Within scalar-relativistic MP2, the vanadium–ruthenium neutral-atom pair in isolation (lowest-lying state found, measured from the free-atom dissociation limit) (remark: not checked against measurements; far from CCSD(T), as second order isn't enough) is found to have an interaction energy (1.2 Å apart) of 25.57 eV and an interaction energy (1.3 Å apart) of 9.635 eV. Within transition-state theory on r2SCAN+rVV10, the reaction MoO2Cl2 → MoO2Cl* + Cl* on amorphous HfO₂ with no terminating surface groups (surface cell area 1.19 nm², p = 10 Pa) (remark: this method missed its lab check on sticking probabilities; no saddle was found; one patch of a glass that a learned potential made; the path is probably at a poor site) is found to have a log10 of the forward rate per site in s⁻¹, ignoring the reverse reaction (250 °C) of 4.2. Within RPBE//r2SCAN+rVV10, the etch step F2(g) → F (on a further Si and a further Si) + F (on a further Si), with the surface's Si-Si parted (the first reaction of F2 near the Si-Si back bond of (*Si)SiF3; once the site has reacted with 2 F2; Ge in place of one of the site's Si neighbours) on Si(100)-(2×1), with one F on each dimer atom (1.18 nm² cell) (remark: not checked against measurements) is found to have an adsorption energy before reaction (negative if bound) of 0.12 eV. Within transition-state theory with Eckart tunneling on ωB97M-V//ωB97X-D3(BJ), the gas-phase addition OsO4 + NH3 → OsO2(NH2O)(OH) (remark: not checked against measurements; may be far slower at low pressure) is found to have a log10 of the reaction probability per collision (100 °C, high-pressure limit) of -25.7, a log10 of the reaction probability per collision (200 °C, high-pressure limit) of -21.0, a log10 of the reaction probability per collision (300 °C, high-pressure limit) of -18.0 and a log10 of the reaction probability per collision (400 °C, high-pressure limit) of -15.8. Within r2SCAN with HSE06 band edges, a Na dopant on a Ce site in ceria (CeO₂) (remark: r2SCAN misplaces the host's 4f levels; the host's gap may be too narrow; the carriers probably lie mostly on the host's atoms) is found to have a transition level above valence band (+1/0) of 0.74 eV, a transition level below conduction band (+1/0) of 2.89 eV, a transition level above valence band (0/-3) of 1.36 eV and a transition level below conduction band (0/-3) of 2.27 eV. An In atom (bonded to 5 O at 2.01 to 2.35 Å) in low-density amorphous structure of InGaZnO₄ at 5.53 grams per cubic centimetre (defect-free, melt-quenched sample 2) was studied in DFT-r2SCAN (remark: such values missed their lab check, which had only other elements; a learned potential made the glass), where its quadrupole coupling C_Q of ¹¹⁵In equals -373 MHz and its field-gradient asymmetry η equals 0.67. rs-AlN with 8.33 cation% Mg and 8.33 cation% Si (fully relaxed Al₄₀Mg₄Si₄N₄₈ supercell, one special quasi-random structure) was studied in DFT-r2SCAN (remark: not checked against measurements), where its lattice constant a equals 4.045 Å. the gas-phase reaction ZnH(NiPr2) → ZnH(NHiPr) + propene was studied in ωB97M-V//PBE0-D3(BJ) (remark: not checked against measurements), where its activation enthalpy at 298 K (one step) equals 262.5 kJ/mol, its Gibbs energy of activation at 298 K and 1 bar (one step) equals 263 kJ/mol, its Gibbs energy of activation at 500 K and 1 bar (one step) equals 262 kJ/mol and its Gibbs energy of activation at 700 K and 1 bar (one step) equals 262 kJ/mol. Within r2SCAN ΔSCF, a Ti atom (bonded to 3 N at 1.98 to 2.09 Å, 2 O at 2.17 to 2.18 Å and 1 Cl at 2.43 Å; bonded to the added Cl; in the electrode's outer plane that the polarization points away from) at Cl on O's site (1.6 Å into the orthorhombic Hf0.5Zr0.5O2 from the electrode's outer plane that the polarization points away from) in a stack of orthorhombic-phase Hf₀.₅Zr₀.₅O₂ with TiN(111) top and bottom electrodes and 5.6 O atoms added per nm² (remark: atoms' shifts narrowly missed their lab check; one small model of the interface; the oxide has a head-to-head domain wall) is found to have a core-level Ti 2p binding-energy shift (relative to the same atom without the defect) of -0.41 eV. The C knock-on in cubic silicon carbide (SiC) [F4̄3m] (PKA coordinated by 4 Si, 184-atom supercell, 0 K, recoil about 3° off [100] and 52° from the direction to a bonded neighbor, impact parameter 0.2 Å with the C atom 4.3 Å ahead, single trajectory, PKA energy 18.8 eV) was studied in RPBE on r2SCAN geometries (remark: not checked against measurements), where its energy stored in the relaxed damage equals 10.77 eV. Within HISS, an N vacancy near the interface of SiO2 on Si3N4 (5.0 Å into the amorphous Si3N4 from interface 2, at a site bonded to 3 Si, Fermi level at the VBM of amorphous Si3N4, against N2 molecules) (remark: one site in one model; not checked against measurements) is found to have a formation energy (charge +1) of 1.30 eV, a formation energy (charge 0) of 3.82 eV and a formation energy (charge -1) of 5.26 eV. Within r2SCAN+rVV10 with PBEsol's Born charges and ε∞, a rutile cell of 8 TiO₂ formula units with 2 Ti replaced with Sc and 1 O atom removed (epitaxial (110) film at 0% biaxial strain, lowest in energy of the configurations tested, Imm2, referred to ideal rutile axes, a ≤ b, mechanically clamped monodomain at 0 K) (remark: this method missed its lab check; for one orientation of the dopants; r2SCAN+rVV10 missed a lab check of how strain shifts anatase's soft mode; undoped rutile TiO2 comes out much too soft) is found to have a polarization induced by 1 MV/cm (normal to the film, in the softer sense) of 1.63 μC/cm² and an energy density stored at 1 MV/cm (normal to the film, in the softer sense) of 0.82 J/cm³. Within ωB97M-V/SMD//B3LYP-D4, the reaction between NH₃ and In(OH)₂(OIn(OH)₂(H₂O))(H₂O) in water yielding In(OH)₂(NH₂)(H₂O) and In(OH)₃(H₂O) (1 M undissociated species in pure water, implicit solvent only) (remark: checked against only a few measurements) is found to have a Gibbs energy of reaction at 25 °C of -3.6 kJ/mol and an electronic energy of reaction of 23.2 kJ/mol. LaNiSb [P63/mmc] (r2SCAN structure) was studied in HSE06 + Boltzmann transport with a constant mean free path (remark: the same calculation in r2SCAN missed its lab check; the mean Hall coefficient's sign depends on the scattering that is assumed; so anisotropic that a polycrystal's value can lie far from the mean), where its ordinary weak-field Hall coefficient at 295 K (negative if electron-like) (field along a) equals -8.04 ×10⁻¹⁰ m³/C, its ordinary weak-field Hall coefficient at 295 K (negative if electron-like) (field along c) equals -2.63 ×10⁻¹⁰ m³/C and its ordinary weak-field Hall coefficient at 295 K (negative if electron-like) (averaged over directions) equals -6.24 ×10⁻¹⁰ m³/C. Ag on Ru's site in amorphous Ru70Ta30 (mean over sites) was studied in RPBE on r2SCAN geometries (remark: not checked against measurements; a learned potential made the glass), where its substitution energy (against bulk Ag and bulk Ru) equals 1.51 eV. Within rev-vdW-DF2, lone silver atom on a free-standing one-layer 1H-TaS₂ membrane with one vacant S column (two S atoms missing) (as adsorbed) is found to have a Bader charge of Ag of -0.09 e, a Hirshfeld moment of Ag of 0.03 μB, a net spin moment of 1.25 μB and a shortest Ag-Ta distance of 2.84 Å. the reaction CH3NH* → CH3* + NH* on Rh(111) was studied in RPBE//rev-vdW-DF2, where its activation barrier from the adsorbed reactant equals 1.55 eV. The etch step *Al + *NH2 + HCl(g) + H2O(g) → *Al-Cl + H2O(g) + NH3(g) (HCl turning NH2 into NH3, with H2O as the proton's relay) on (0001)-oriented AlN whose top Al sites are 75% NH₂-covered and otherwise NH₃-covered (surface unit cell of 1.00 nm²) was studied in r2SCAN+rVV10 (remark: the polar slab has an unscreened field), where its length of the new Al-Cl bond in the product equals 2.24 Å. [001](110) slip in cubic cobalt aluminide (CoAl) [Pm3̄m] (stretched by 3% perpendicular to the plane, with the work term for that constant stress included) was studied in LDA on r2SCAN geometries (remark: not checked against measurements), where its unstable stacking fault energy (relaxed only along the normal) equals 1674 mJ/m². Within ωB97M-V/C-PCM//B3LYP-D4, Si(SiH₃)₃-Br + H2O (aqueous Si-Br cleavage assisted by HF, cluster model of halogen-etched Si) (plus 3 explicit H2O, etchant conc. 1 M, proceeding associatively) (remark: this method missed its lab check; in ωB97M-V/SMD it lies below a neighboring minimum, so is no barrier from that side) is found to have a Gibbs energy of the second transition state relative to the separated reactants (Si-Br breaks and 2 H transfers, 25 °C) of 29.9 kJ/mol. the gas-phase dissociative electron attachment e⁻ + tBuCHO → CH3C(CH2)(CH3)CHO + H⁻ (parent molecule: 2,2-dimethylpropanal) was studied in PBE0-D3(BJ)//ωB97X-D3(BJ) (remark: not checked against measurements), where its thermochemical threshold energy at 0 K equals 3.56 eV. tetragonal As₂BaCu₂ [I4/mmm] (r2SCAN-optimized geometry) was studied in HSE06 + Boltzmann transport with a constant mean free path (remark: the same calculation in r2SCAN missed its lab check), where its apparent carrier density from the size of the mean Hall coefficient at 295 K equals 4.93 ×10²² cm⁻³ and its Hall mobility at 295 K per nm of mean free path equals 0.770 cm²/(V s). A W dopant on an Al site in cubic rhodium aluminide (RhAl) [Pm3̄m] was studied in DFT-r2SCAN (remark: not checked against measurements), where its formation energy relative to that of W's most stable site (extreme Rh-rich limit, where a native defect costs no energy) equals 0.00 eV, its formation energy relative to that of W's most stable site (extreme Al-rich limit, where a native defect costs no energy) equals 2.33 eV and its formation energy relative to that of W's most stable site (chemical potentials midway between their two extremes) equals 0.70 eV. Within scalar-relativistic LDA, the technetium–indium neutral-atom pair in isolation (lowest-lying state found, measured from the free-atom dissociation limit) (remark: not checked against measurements) is found to have an interaction energy (1.4 Å apart) of 40.91 eV, an interaction energy (1.5 Å apart) of 26.67 eV, an interaction energy (1.6 Å apart) of 16.74 eV, an interaction energy (1.8 Å apart) of 5.442 eV, an interaction energy (2 Å apart) of 0.202 eV and an interaction energy (2.2 Å apart) of -1.890 eV. Within CCSD(T)//PBE0-D3(BJ), the gas-phase reaction [Ag(Me-amd)]2 → 2 Ag(Me-amd) (Me-amd: N,N'-dimethylacetamidinato) (remark: not checked against measurements) is found to have a dissociation enthalpy at 298 K of 319.2 kJ/mol. A surface Ru atom (bonded to 9 Ru, and to O of the adsorbate; 0.1 Å above the adsorbate-free surface's top heavy atom; one of 3 alike) beside adsorbed atomic O on adsorbate-free Ru (0001) facet (adsorbed at a surface density of 0.99 × 10¹⁴ per cm²) was studied in PBEsol ΔSCF on r2SCAN+rVV10 geometries, where its core-level Ru 3d5/2 binding energy (from the Fermi level, calibrated to one measured line) equals 279.98 eV and its core-level Ru 3d5/2 binding-energy shift (relative to the substrate's own line) equals -0.01 eV. Within HSE06 on r2SCAN geometries, a Ga atom (neighbours O at 1.84, 1.85, 1.85 and 1.90 Å; nearest metal Ga at 3.03 Å; 4.43 Å from the defect) at an O vacancy (charge +1; the missing O was bonded to 3 Ga; nearest metals Ga at 1.5 Å, Ga at 2.0 Å, Ga at 2.9 Å, Zn at 3.4 Å and Ga at 3.5 Å) in amorphous Ga-Zn-O with Ga:Zn = 2:1 (remark: a learned potential made the glass; this form is never the stable one in HSE06) is found to have a net s spin on the atom (in its PAW sphere) of 0.002 electrons, a net p spin on the atom (in its PAW sphere) of 0.004 electrons and a net d spin on the atom (in its PAW sphere) of 0.002 electrons. the gas-phase ion-pair formation e⁻ + SnH3(OiPr) → SnH2(OiPr)⁺ + H⁻ + e⁻ was studied in PBE0-D3(BJ)//ωB97X-D3(BJ) (remark: not checked against measurements), where its thermochemical threshold energy at 0 K equals 9.54 eV. The recoil ejection of N from the surface of bare cubic TaN(100) (kick along the outward normal to the N atom, which has 5 N-Ta bonds to the surface and is outermost, 0.77 nm² cell at 0 K) was studied in r2SCAN molecular dynamics (remark: not checked against measurements; r2SCAN probably overstates the slab's magnetism), where its threshold recoil energy equals 7.78 eV and its ratio of the threshold recoil energy to the frozen-atom removal energy equals 1.05. Within r2SCAN+rVV10 on rescaled rev-vdW-DF2 geometries, the Ti_Al point defect in the uppermost plane of the Al-terminated (110) facet of γ-TiAl (Miller indices refer to the four-atom cell) (remark: the same calculation in rev-vdW-DF2 missed its lab check on pure metals; the slab may have a lower magnetic state) is found to have a substitution energy (Ti taken from solid Ti, Al returned to solid Al) of 1.10 eV and a segregation energy (from the like site 5.5 Å deep, negative if this site is favored) of -0.01 eV. HF(a) + O(a) → OH(a) + F(a) on Mo(321) was studied in RPBE//rev-vdW-DF2 (remark: not checked against measurements), where its reaction energy (each species adsorbed separately) equals -1.43 eV. Si on C's site next to a vacancy of C in C [Fd-3m] (in its lowest form at each charge) was studied in DFT-r2SCAN, where its relaxation volume (charge -2, Fermi level at the valence band top) equals 3.1 Å³, its relaxation volume (charge -2, Fermi level at the conduction band bottom) equals 1.5 Å³, its slope of the formation energy with tensile biaxial strain in the (001) plane (charge -2, Fermi level at the valence band top) equals -157 meV/%, its slope of the formation energy with tensile strain under uniaxial stress along [110] (charge -2, Fermi level at the valence band top, minimum over orientations) equals -246 meV/% and its slope of the formation energy with tensile strain under uniaxial stress along [110] (charge -2, Fermi level at the valence band top, maximum over orientations) equals 90 meV/%.